First-principles data

Compound  System  Theory  Carbon–hydrogen bond length [angstrom]  Bond distance R(C–C) [angstrom]  z coordinate relative to the highest non-hydrogen atom of the slab without adsorbate [angstrom]
SiO$_{2}$(101) (α-cristobalite, single SiOH: 4.9 nm⁻²)  C atom (in a molecule with no bond to the surface; bonded to 3 H and C) of intact adsorbed BuOH, areal coverage of 0.61 per square nanometer  r²SCAN+rVV10  1.09  1.52  2.4